Formula  Space group  Case  Functional  Result
InAlSb2  P3m1  +4.5% equibiaxial strain in (11-20), other strain components zero  DFT-r2SCAN  strain energy per atom 44.00 meV/atom; avg. in-plane stress (+ = tension) 4.388 GPa
2H-zinc sulphide  -  ε_biax = +2% in the (10-10) plane  DFT-r2SCAN  strain energy per atom 6.675 meV/atom; avg. in-plane stress (+ = tension) 2.815 GPa
wurtzite boron nitride  -  +2.4% axial strain in the [11-20] direction  GFN1-xTB (tight binding)  strain energy per atom 8.802 meV/atom; uniaxial stress (+ tensile, − compressive) 19.53 GPa
rhombohedral perovskite BiAlO3  -  applied [1-100]–[11-20] shear of +2.25%  DFT-PBEsol  strain energy per atom 1.615 meV/atom; shear stress σ_s 2.089 GPa